DFT results

aqueous species Te(C4H3O6)(OH)4⁻, octahedral, singlet, ligand bound by 2 alcohol O, protonated at carboxyl O; ligand, in any protonation state: L-tartrate | B3LYP-D4/C-PCM with no outer waters | shortest bond length from Te to the ligand's alcohol O 2.009 Å | longest bond length from Te to the ligand's alcohol O 2.014 Å | shortest bond length from Te to hydroxide 1.940 Å | longest bond length from Te to hydroxide 2.004 Å